Calculated properties

scalar-relativistic Hartree-Fock gives a two-atom system of uncharged P and Sc in free space (lowest electronic state found, relative to the separate atoms) (remark: not checked against measurements) an interatomic potential at 1 Å of 80.52 eV, an interatomic potential at 1.1 Å of 52.09 eV, an interatomic potential at 1.2 Å of 34.69 eV, an interatomic potential at 1.3 Å of 23.15 eV, an interatomic potential at 1.4 Å of 15.61 eV and an interatomic potential at 1.5 Å of 10.57 eV. CCSD(T)//ωB97X-D3(BJ) predicts that gas-phase negative ion formation via e⁻ + CH2(SiH3)2 → SiH3CHSiH3⁻ + H (parent molecule: 1,3-disilapropane) (remark: not checked against measurements) has a thermochemical reaction threshold ΔE(0 K) of 2.35 eV. transition-state theory on optB88-vdW//r²SCAN+rVV10 predicts that MoOCl4 adsorbed on a full inhibitor layer of pyridine (bound by pyridine → C5H4N* + ½ H2; 4.7 per nm²) on bare W(110) (1.48 nm² cell, gas at 10 Pa) (remark: not checked against measurements; each molecule is taken to wait as the bound ion; the adsorbed precursor is ionized, so this holds only at about one per cell; with estimated vibrations) has a log₁₀ of the equilibrium fractional surface coverage of the undissociated molecule at 400 °C, reactions excluded of 0.0. transition-state theory on rev-vdW-DF2//r²SCAN+rVV10 predicts that the reaction RuO4 → RuO3* + O* at a full inhibitor layer of methanethiol (bound by MeSH → CH3S* + ½ H2; 6.3 per nm²), less one molecule per cell, on bare Ru(0001) (1.57 nm² cell, gas at 10 Pa) (remark: not checked against measurements; from a constrained structure, not a true saddle; the inhibitors move aside, over an unknown barrier; with estimated vibrations) has a log10 of the reaction probability at 250 °C of 0.0. r²SCAN+rVV10 gives the reaction Ru(PhEt)(Et-chd·H)* + H2 → RuH(PhEt)(Et-chd·H)* + H* (with that H on an atom that held the fragment) on amorphous SiO2 (4.1 OH/nm²) after the reaction O-H* + Ru(PhEt)(Et-chd) → O-Ru(PhEt)(Et-chd·H)* (1.45 nm² cell) (remark: not checked against measurements; a product has no bond to the surface, and might desorb; one patch of a glass that a learned potential made; other bonds change too; the precursor's own reaction is doubtful; the slab has a lower form) a ΔE_r for forming the adsorbed products from the non-interacting reactants of -0.38 eV. ωB97M-V//ωB97X-D3(BJ) predicts that gaseous SnHEt (name: ethylhydridotin) (remark: not checked against measurements) has a VIE of 8.19 eV, an IE_ad of 7.84 eV, an electron affinity (vertical) of 0.88 eV, an electron affinity (adiabatic) of 0.95 eV and a vertical detachment energy (VDE) of the anion of 0.97 eV. r²SCAN with a full core hole predicts that an O atom (neighbours Ga at 1.82 Å (which has 4 O), Ga at 1.87 Å (6 O), In at 2.20 Å (6 O)) in amorphous In-Ga-Zn-O (In:Ga:Zn = 2:1:1) (defect-free, quenched sample 4, 1 eV broadening, energy scale calibrated to ZnO's measured peak) (remark: not checked against measurements; a learned potential made the glass) has an O K-edge absorption cross section at the 1st of 3 peaks of 1.04 Mb, a maximum cross-section σ_max of O K-edge absorption peak 2 of 3 of 0.79 Mb and an O K-edge XAS peak height (absolute cross section, 3rd of 3 peaks) of 0.81 Mb. LAK on r²SCAN geometries predicts that a Ga atom (bonded to 4 O; 2.60 Å from the defect) at interstitial H (charge -1; as a hydroxyl; nearest metals Ga at 2.5 Å, Zn at 2.6 Å, Ga at 2.6 Å, In at 2.8 Å and Ga at 3.0 Å) in amorphous InGaZnO4 quenched at 270 K/ps (remark: such values missed their lab check; a learned potential made the glass; metals trap two of the electrons, and in HSE06 such forms are almost never as stable as charge +1; includes a lasting rearrangement of the glass) has a quadrupole interaction constant C_Q of the ⁷¹Ga nucleus of -18.1 MHz. r²SCAN with HSE06 band edges predicts that the point defect C_O in WO3 (tungsten(VI) oxide) (P21/c) (on the 4e site with 2 W neighbours at a mean 1.97 Å, with the pure elements as reservoirs) (remark: a lower state may be missing; an unsure finite-size correction; not checked against measurements) has a defect formation energy E^f for a mid-gap Fermi level of -2.09 eV and a favored charge state for the Fermi level at the gap center of 6 e. ωB97M(2)//PBE0-D3(BJ) predicts that the gas-phase reaction HfCl3(NH2) → HfCl3 + NH2 (remark: not checked against measurements) has a bond strength as the dissociation enthalpy at T = 298 K of 448.6 kJ/mol. DFT (r2SCAN) predicts that wurtzite ZnS with Ca on 16.7% of the cation sites (stress-free, one quasi-random Zn40Ca8S48 cell, single domain) (remark: not checked against measurements; functionals disagree widely) has a d33,f (clamped film, along c) of 8.03 pm/V. HSE06 (partly with r²SCAN force constants) + T-matrix and Boltzmann transport predicts that F on C's site in 4H-SiC (P63mc) (4H polytype, hexagonal (h) C site, charge -1, F relaxed off the site, no free-carrier scattering, averaged over directions) (remark: the same calculation in r2SCAN missed its lab check on dopants that give free carriers; the defect's scattering is probably a little low; rough, as it's largely extrapolated to long waves; from a small supercell, whose images affect the defect strongly) has a k_L (300 K, defect conc. 1e21 cm⁻³) of 67.6 W/(m K). PBE0-D3(BJ)//ωB97X-D3(BJ) gives the gas-phase dissociative ionization e⁻ + Me-amd → CH3NCCH3 + NMe⁺ (rearranged) + 2 e⁻ (parent molecule: the neutral radical of the N,N'-dimethylacetamidinato ligand) (remark: not checked against measurements) a thermochemical reaction threshold ΔE(0 K) of 11.09 eV. harmonic transition-state theory on r²SCAN+rVV10//rev-vdW-DF2 predicts that IrCl(CO)3* + Zn* -> Ir(CO)3* + ZnCl* on Ir (111) (remark: the same calculation in rev-vdW-DF2 missed its lab check on barriers) has a log₁₀(k_−1/s⁻¹), reverse step, per site with θ = 1 for each reacting adsorbate, T = 300 °C of 8.7. DD-RSH-CAM predicts that In on Ga's site in GaAl7N8 (Cm) (an ordered alloy) has a nearest-neighbour In–N distance, charge state 0 of 2.08 Å and a magnitude of the In displacement from its lattice site for defect charge 0 of 0.01 Å. hybrid DFT (HSE06) predicts that the point defect Bi_Mg in MgO (magnesia) (Fm-3m) (remark: spin-orbit coupling matters here, and is left out; the host's gap may be too narrow) has a (+1/0) defect level above the top of the valence band of 5.96 eV, a (+1/0) defect level below the bottom of the conduction band of 0.58 eV, a (0/-1) defect level above the top of the valence band of 6.20 eV and a (0/-1) defect level below the bottom of the conduction band of 0.34 eV. PBEsol + non-self-consistent spin-orbit coupling on rescaled r²SCAN geometries predicts that a free-standing [2-1-10] NW (diameter 0.58 nm) of MoP (molybdenum phosphide) (P-6m2) (6 atoms per repeat, as Mo3P3) (remark: functionals differ widely on its moments; its moments gain little, and may vanish with more k-points) has a density of states at the Fermi level of 0.637 states/(eV atom). PBEsol on HSE06 geometries predicts that the point defect Fe_Si in sinoite (disilicon dinitride oxide) (charge -1, spin 5/2, about C1 symmetry, nucleus: Si with 1 O at 1.63 Å and 3 N at 1.67 to 1.74 Å, 2.98 Å from the atom with the most spin, mean of 2 alike) (remark: the isotropic part lacks core polarization) has a ²⁹Si a_iso of -4.33 MHz and an axial spin-dipolar term b of the ²⁹Si A-tensor (A∥ = a_iso + 2b) of -0.58 MHz. harmonic transition-state theory on RPBE//rev-vdW-DF2 gives SiHCl3* → SiHCl2* + Cl* on Mo(111) (remark: it probably has a faster way to split; the saddle is mainly another motion than the bond's breaking) a log₁₀(k_−1/s⁻¹), reverse step, per site with θ = 1 for each reacting adsorbate, T = 300 °C of -13.3 and a log10 of the fraction of gas-phase collisions with the surface that lead to reaction at 300 °C of -8.0. PBEsol ΔSCF on r²SCAN geometries gives the point defect Cl_N in wurtzite aluminum nitride (P63mc) (charge 0, atom: N with 5 Al at 1.96 to 2.06 Å, 4.2 Å from the defect) (remark: such values missed their lab check) a binding-energy shift of the N 1s photoemission peak from its position in the defect-free material of 0.80 eV. r²SCAN+rVV10 predicts that a substrate-free Hf0.5Zr0.5O2 film 5 cation layers thick, cut parallel to the (111) plane of the monoclinic P21/c crystal (Hf and Zr in alternate planes, with 1 HF taken up on each face per 49 Å² cell) (remark: not checked against measurements; sensitive to the arrangement of H; the k-mesh can miss a band edge) has an E_vac − E_VBM averaged over both surfaces of 7.62 eV, a χ (mean of both faces) of 3.25 eV and a theoretical bandgap (counting any surface states) of 4.37 eV. LC-ωPBE-D3(BJ)/SMD//B3LYP-D4 predicts that the Si(OH)3-N(SiH3)2 + HF reaction in water (Si–N bond breaking, silicon nitride cluster model) (3 further explicit waters, etchant at 1 mol/L, associative path) (remark: this method missed its lab check; the change with temperature is unreliable; ωB97M-V's Si-N barriers are far below those from measured etch rates) has a log10 of the Eyring rate constant per bond (s⁻¹) at 80 °C and 1 M etchant of 1.9. r²SCAN+rVV10 predicts that bare NiSi(010), in the setting Pnma, whose b is the shortest axis (remark: the thin slab distorts; the surface is metastable, as it has a lower form) has a vacuum work function of 4.81 eV. a mean-field microkinetic model on r²SCAN+rVV10//rev-vdW-DF2 (worse than guessing on published processes) gives thermal ALD of MoSi2 on Si-terminated tetragonal MoSi2(112) from Mo(PF3)6, then SiH4 (doses: 10 Pa for 2 s then 100 Pa for 10 s, with 5 s purges) (remark: this model missed its lab check; saturation is unsure, as dense layers rebuild the surface; no growth of MoSi2; that may be false, as this functional puts deposition too far uphill) a net GPC (Mo, 400 °C) of 0.00 atoms/nm² and a net GPC (Si, 400 °C) of 0.00 atoms/nm².